{"compound": "NaIH₆", "space_group": "No. 166", "method": "GGA-PBEsol", "hole mass (harmonic mean over directions) [m_e]": 0.510}
{"compound": "Ba₄Li₃AgSb₄", "space_group": "No. 44", "method": "TASK", "hole mass (harmonic mean over directions) [m_e]": 0.292}
{"compound": "Mg₆HgO₇", "space_group": "No. 166", "method": "TASK", "hole mass (harmonic mean over directions) [m_e]": 1.667}
{"compound": "CsK₃RbF₅", "space_group": "No. 8", "method": "r²SCAN", "remark": "doubtful", "hole mass (harmonic mean over directions) [m_e]": 5.534}
{"compound": "Ag3AlGa2O6", "space_group": "C2/m", "method": "GGA-PBEsol", "remark": "doubtful", "hole mass (harmonic mean over directions) [m_e]": 1.101}
{"compound": "CuCdAlS₃", "space_group": "No. 8", "method": "WC", "remark": "doubtful", "hole mass (harmonic mean over directions) [m_e]": 0.994}
{"compound": "MgZn4Te5", "space_group": "I-4", "method": "r²SCAN", "hole mass (harmonic mean over directions) [m_e]": 0.268, "highest zone-centre vibration of the computed cell [cm⁻¹]": 254.2}
{"compound": "As₂SSe₂", "space_group": "No. 166", "method": "r2SCAN+D4", "remark": "doubtful", "hole mass (harmonic mean over directions) [m_e]": 0.655}
{"compound": "ordered Rb₀.₅Li₀.₅Br", "space_group": "No. 129", "method": "BEEF-vdW", "remark": "doubtful", "hole mass (harmonic mean over directions) [m_e]": 0.920}
{"compound": "MgZrIrAl", "space_group": "F-43m", "method": "EV93", "hole mass (harmonic mean over directions) [m_e]": 0.639}
{"compound": "YScAl₂N₄", "space_group": "No. 160", "method": "GGA-PBEsol", "remark": "doubtful: the gap is so narrow that the bands may be inverted", "hole mass (harmonic mean over directions) [m_e]": 0.417}
{"compound": "Li₁₂Bi₃Sb", "space_group": "No. 221", "method": "TASK", "hole mass (harmonic mean over directions) [m_e]": 0.292}
{"compound": "ordered Ba₀.₅Sr₀.₅O₂", "space_group": "No. 59", "system": "2 + 2 superlattice", "method": "mBEEF", "hole mass (harmonic mean over directions) [m_e]": 1.240}
{"compound": "CdGeTeO₆", "space_group": "No. 149", "method": "DFT-LDA", "remark": "doubtful", "hole mass (harmonic mean over directions) [m_e]": 1.198}
{"compound": "Fr₂TlInCl₆", "space_group": "No. 225", "method": "r²SCAN", "hole mass (harmonic mean over directions) [m_e]": 0.705}
{"compound": "ordered AlAs₀.₅Sb₀.₅", "space_group": "No. 160", "method": "r²SCAN", "hole mass (harmonic mean over directions) [m_e]": 0.256}